Simulation summary

compound & symmetry & system & theory & remark & result \\
\hline
CuGaTa$_{4}$ & #97 & neutral Ta$_\text{Ga}$, supercell size: 24 atoms & r²SCAN+SOC & - & density of states within about 0.4 eV of the Fermi level 0.743 states/eV per atom \\
Hf3ZrNb2N6 & P-6m2 & neutral Hf vacancy (site 1 of 2), 48-atom cell & PBEsol & - & density of states within about 0.4 eV of the Fermi level 0.277 states/eV per atom \\
In$_{3}$Te$_{3}$Y$_{10}$ & #189 & - & rVV10 & - & density of states within about 0.4 eV of the Fermi level 0.833 states/eV per atom \\
GaScY & #62 & - & HSE06 & - & density of states within about 0.4 eV of the Fermi level 0.701 states/eV per atom \\
AlCoSi & #216 & neutral Al$_\text{Si}$, supercell size: 24 atoms & r2SCAN & - & density of states within about 0.4 eV of the Fermi level 0.620 states/eV per atom \\
Ag$_{2}$BiSnTe$_{4}$ & #10 & Si$_\text{Bi}$, 1/4 substitution & HSE06 & doubtful & density of states within about 0.4 eV of the Fermi level 0.228 states/eV per atom \\
AlB$_{2}$Mn$_{2}$ MAB phase & - & N$_\text{B}$, 1/10 substitution & r2SCAN & - & density of states within about 0.4 eV of the Fermi level 0.483 states/eV per atom; spin polarisation near the Fermi level -44.38 %; net spin moment of the cell 26.81 μB; largest spin moment on one atom 2.953 μB \\
Rh$_{2}$TaZn & #139 & Hg$_\text{Zn}$, 1/8 substitution & BEEF-vdW & - & density of states within about 0.4 eV of the Fermi level 0.353 states/eV per atom \\
orthorhombic B$_{2}$Ru & - & - & LDA & - & density of states within about 0.4 eV of the Fermi level 0.252 states/eV per atom \\
Pt$_{3}$Ti$_{5}$ & #65 & - & mBEEF & - & density of states within about 0.4 eV of the Fermi level 1.145 states/eV per atom \\
YZr3N4 & Cmmm & neutral N vacancy (next to 2 Y and 4 Zr), 32-atom cell & r2SCAN & - & density of states within about 0.4 eV of the Fermi level 0.295 states/eV per atom \\
AlMoN$_{2}$Ta$_{2}$ & #129 & Zn$_\text{Al}$, 1/8 substitution & HISS & - & density of states within about 0.4 eV of the Fermi level 0.210 states/eV per atom \\
MnHg3Se4 & P-43m & - & LDA & - & density of states within about 0.4 eV of the Fermi level 0.080 states/eV per atom; spin polarisation near the Fermi level 72.21 %; largest spin moment on one atom 4.355 μB \\
CoH$_{3}$Lu & #63 & neutral Vac$_\text{H}$ (4-fold site), supercell size: 30 atoms & HSE06 & - & density of states within about 0.4 eV of the Fermi level 0.104 states/eV per atom \\
In$_{2}$MgZr$_{9}$ & #123 & - & HSE06 & - & density of states within about 0.4 eV of the Fermi level 0.745 states/eV per atom \\
SbSc$_{2}$Te & #166 & Zr$_\text{Sc}$, 1/14 substitution & optB86b-vdW & - & density of states within about 0.4 eV of the Fermi level 0.565 states/eV per atom \\